We ran r²SCAN on HSE06 geometries on In on Si's site next to interstitial Si in diamond cubic Si (space group Fd-3m) (charge 0, spin 1/2, about Cs symmetry, nucleus: Si with 4 Si at 2.35 to 2.37 Å, 2.8 Å from the atom with the most spin) (remark: probably depends on the cell's size; the isotropic part lacks core polarization) and found that its ²⁹Si isotropic hf coupling (A_xx + A_yy + A_zz)/3 is -87.1 MHz and its ²⁹Si anisotropic hyperfine parameter b (with A∥ = a + 2b) is 0.36 MHz. We ran DFT-HSE06 on a Ga–C defect pair (Ga_Si–C_O) in low quartz (silicon(IV) oxide) (charge 0, spin 1/2, about C1 symmetry, nucleus: Si with 4 O at 1.61 to 1.64 Å, 2.91 Å from the atom with the most spin) (remark: the isotropic part lacks core polarization) and found that its ²⁹Si isotropic hf coupling (A_xx + A_yy + A_zz)/3 is -15.6 MHz and its ²⁹Si anisotropic hyperfine parameter b (with A∥ = a + 2b) is -2.34 MHz. We ran r²SCAN on HSE06 geometries on a H–O defect pair (H_i–O_N) in sinoite (disilicon dinitride oxide) (charge -1, spin 1/2, about C1 symmetry, nucleus: Si with 1 O at 1.63 Å and 3 N at 1.73 Å, 4.99 Å from the atom with the most spin) (remark: this charge is never the stable one; the isotropic part lacks core polarization) and found that its ²⁹Si isotropic hf coupling (A_xx + A_yy + A_zz)/3 is -26.7 MHz and its ²⁹Si anisotropic hyperfine parameter b (with A∥ = a + 2b) is -1.44 MHz. When C on Si's site next to a vacancy of Si in beta-Si3N4 (space group P63/m) (charge 0, spin 1, about C1 symmetry, nucleus: Si with 4 N at 1.70 to 1.84 Å, 3.02 Å from the atom with the most spin) is calculated with DFT-HSE06 (remark: the ground state is unsure; the isotropic part lacks core polarization), the ²⁹Si isotropic hf coupling (A_xx + A_yy + A_zz)/3 is 5.95 MHz and the ²⁹Si anisotropic hyperfine parameter b (with A∥ = a + 2b) is -0.66 MHz. We ran r²SCAN on HSE06 geometries on As on Si's site next to N on C's site in 4H-SiC (space group P63mc) (4H polytype, charge +1, spin 1/2, on the hexagonal site of C and the quasi-cubic site of Si, about Cs symmetry, nucleus: Si with 4 C at 1.88 Å, 3.03 Å from the atom with the most spin) (remark: the isotropic part lacks core polarization) and found that its ²⁹Si isotropic hf coupling (A_xx + A_yy + A_zz)/3 is -19.1 MHz and its ²⁹Si anisotropic hyperfine parameter b (with A∥ = a + 2b) is -1.97 MHz.